First-principles data

## Ga1 Tb1 (Cmcm, no. 63)
GGA-PBE results
shear modulus: 39 GPa
Young's modulus: 98 GPa